{"compound": "Ga6Te2Se3S", "system": "sheet", "method": "HSE06 hybrid DFT", "computed band gap [eV]": 2.43}